crystal; system; functional; remark; shortest N-Ru distance [Å]; mean Bader charge of the N solute atoms [e]; mean Voronoi volume of the N solute atoms [Å³]
nitrogen as an impurity at the asymmetrical 70° (10 -6 -4 1)//(8 -6 -2 -9) boundary in h.c.p. ruthenium; lowest arrangement found, 3.97 solute atoms per nm²; r2SCAN; "the solute changed the boundary's structure; a lower structure may exist"; 1.92; -1.01; 11.3